Calculations on tetragonal Li2CdSiTe4 (space group I-42m) (-0.75% uniaxial strain parallel to [001]) with DFT (r2SCAN) yield a V/N of 30.5 Å³ per atom.